[PET-OMat-S (machine-learned potential)] TaNb5P6 in Amm2: polycrystalline shear modulus in the Voigt-Reuss-Hill approximation = 119.3 GPa, VRH Young's modulus = 295.4 GPa, Poisson's ratio (Voigt–Reuss–Hill average) = 0.238, polycrystalline longitudinal elastic wave velocity v_l = 6.981 km/s, polycrystalline transverse sound velocity = 4.093 km/s, Debye temperature from elastic wave velocities = 534.5 K
[PET-OMAD-S (machine-learned potential)] Ga4BSbAs4 in Imm2, #44: polycrystalline shear modulus in the Voigt-Reuss-Hill approximation = 40.98 GPa, VRH Young's modulus = 102.8 GPa, Poisson's ratio (Voigt–Reuss–Hill average) = 0.254, H_V (empirical estimate) = 6.188 GPa, polycrystalline longitudinal elastic wave velocity v_l = 4.779 km/s, polycrystalline transverse sound velocity = 2.743 km/s
[PET-OMat-S (machine-learned potential)] Zr4PSe5 in C2/m: polycrystalline shear modulus in the Voigt-Reuss-Hill approximation = 37.75 GPa, VRH Young's modulus = 93.61 GPa, Poisson's ratio (Voigt–Reuss–Hill average) = 0.240, polycrystalline longitudinal elastic wave velocity v_l = 4.425 km/s, polycrystalline transverse sound velocity = 2.589 km/s, Debye temperature from elastic wave velocities = 299.2 K
[PBEsol] ordered Ti0.25Zr0.75S1.5Se0.5 in R-3m, #166: polycrystalline shear modulus in the Voigt-Reuss-Hill approximation = 27.22 GPa, VRH Young's modulus = 67.52 GPa, elastic constant C11 = 77.45 GPa, elastic constant C12 = 23.80 GPa, elastic constant C13 = 23.33 GPa, elastic constant C33 = 95.73 GPa
[MACE-MPA-0 (machine-learned potential)] iron titanium silicide (Fe4Ti3Si) in Im-3m, #229: polycrystalline shear modulus in the Voigt-Reuss-Hill approximation = 119.4 GPa, VRH Young's modulus = 299.4 GPa, elastic constant C11 = 382.0 GPa, elastic constant C12 = 112.8 GPa, elastic constant C44 = 110.3 GPa, Poisson's ratio (Voigt–Reuss–Hill average) = 0.254
[PET-OMat-S (machine-learned potential)] Mo2Ni intermetallic in I4/mcm, #140: polycrystalline shear modulus in the Voigt-Reuss-Hill approximation = 72.31 GPa, VRH Young's modulus = 196.2 GPa, elastic constant C11 = 319.0 GPa, elastic constant C12 = 215.6 GPa, elastic constant C13 = 172.9 GPa, elastic constant C33 = 302.3 GPa
[PET-MAD-S 1.6 (machine-learned potential)] In5BAlP7 in R3m: polycrystalline shear modulus in the Voigt-Reuss-Hill approximation = 30.97 GPa, VRH Young's modulus = 81.38 GPa, elastic constant C11 = 109.7 GPa, elastic constant C12 = 58.40 GPa, elastic constant C13 = 41.69 GPa, elastic constant C33 = 156.9 GPa
[PET-OMat-S (machine-learned potential)] Li2HgSiS2Se2 in Ama2, #40: polycrystalline shear modulus in the Voigt-Reuss-Hill approximation = 15.85 GPa, VRH Young's modulus = 41.17 GPa, ω_max(Γ) of the simulation cell = 478.2 1/cm, energy relative to the ordered Fmm2 structure = 13.16 meV atom⁻¹, Poisson's ratio (Voigt–Reuss–Hill average) = 0.299, polycrystalline longitudinal elastic wave velocity v_l = 3.650 km/s